Simulation summary

Crystal	Space group	Functional	Remark	Formation energy [eV atom⁻¹]
LiYS2	I-42d, No. 122	PET-OMat-S (machine-learned potential)	-	-1.68
ScInSb2Te6	R3m, No. 160	LAK	doubtful: it includes the strain energy of another functional's geometry	-0.38
RuTeF	P3m1, No. 156	HSE06	doubtful: it includes the strain energy of another functional's geometry	-0.64
SrSnN2	I-42d, No. 122	PBEsol	-	-0.45
Sr2MgS3	P-3m1, No. 164	HSE06	-	-2.02
HfPdGa2	P4/mmm	SCAN	doubtful: it includes the strain energy of another functional's geometry	-0.62
Mg2YAs2	P-3m1, No. 164	AM05	-	-0.84
HfZrAg	I4mm	LDA	-	-0.14
NbInPb	Cmcm	r2SCAN+SOC	-	0.18
Nb2AlC	R-3m, No. 166	HSE06	-	-0.56
Ge7S5SeTe	R3m, No. 160	r²SCAN	doubtful: it includes the strain energy of another functional's geometry	-0.12
SrSnF6	Fm-3m, No. 225	r²SCAN	-	-3.32